Simulation summary

Formula	Symmetry	Method	Result
Fe6Zn2CN	C2/m	r2SCAN meta-GGA	mean net atomic charge of Fe from Bader analysis 0.53 e; mean net atomic charge of Zn from Bader analysis -0.08 e; mean net atomic charge of C from Bader analysis -1.49 e; mean net atomic charge of N from Bader analysis -1.53 e
andrémeyerite (BaFe2Si2O7)	-	r2SCAN+U	mean net atomic charge of Ba from Bader analysis 1.69 e; mean net atomic charge of Fe from Bader analysis 1.45 e; mean net atomic charge of Si from Bader analysis 3.31 e; mean net atomic charge of O from Bader analysis -1.60 e
orthorhombic Au3 Sn1 Sr4	Pmm2	r2SCAN meta-GGA	mean net atomic charge of Sr from Bader analysis 1.35 e; mean net atomic charge of Au from Bader analysis -1.37 e; mean net atomic charge of Sn from Bader analysis -1.30 e
orthorhombic Co1 Ti3	Cmcm	r2SCAN meta-GGA	mean net atomic charge of Ti from Bader analysis 0.68 e; mean net atomic charge of Co from Bader analysis -2.04 e
Ba2UO4	Pbam	r2SCAN+U	mean net atomic charge of Ba from Bader analysis 1.52 e; mean net atomic charge of U from Bader analysis 2.49 e; mean net atomic charge of O from Bader analysis -1.39 e
monoclinic Cl5 H1 Pu1	C2/c	r2SCAN+rVV10	mean net atomic charge of Pu from Bader analysis 2.24 e; mean net atomic charge of H from Bader analysis 0.42 e; mean net atomic charge of Cl from Bader analysis -0.53 e
monoclinic Cl6 Cs1 Hg2 Rb1	C2/c	r2SCAN+rVV10	mean net atomic charge of Cs from Bader analysis 0.89 e; mean net atomic charge of Rb from Bader analysis 0.88 e; mean net atomic charge of Hg from Bader analysis 0.89 e; mean net atomic charge of Cl from Bader analysis -0.59 e
monoclinic Mg5 O6 V1	C2/m	r2SCAN+U	mean net atomic charge of Mg from Bader analysis 1.75 e; mean net atomic charge of V from Bader analysis 1.44 e; mean net atomic charge of O from Bader analysis -1.69 e
tetragonal Ni1 Pd2 Ti1	P4/mmm	r2SCAN meta-GGA	mean net atomic charge of Ti from Bader analysis 1.55 e; mean net atomic charge of Ni from Bader analysis -0.21 e; mean net atomic charge of Pd from Bader analysis -0.67 e
orthorhombic Bi1 Ni5 Y12	Immm	r2SCAN meta-GGA	mean net atomic charge of Y from Bader analysis 1.08 e; mean net atomic charge of Ni from Bader analysis -2.17 e; mean net atomic charge of Bi from Bader analysis -2.06 e
Cu3Mn2O8	P-1	r2SCAN+U	mean net atomic charge of Cu from Bader analysis 1.27 e; mean net atomic charge of Mn from Bader analysis 2.00 e; mean net atomic charge of O from Bader analysis -0.98 e
rhombohedral Co3 Ga2 Zn2	R-3m	r2SCAN meta-GGA	mean net atomic charge of Co from Bader analysis -0.28 e; mean net atomic charge of Zn from Bader analysis 0.18 e; mean net atomic charge of Ga from Bader analysis 0.24 e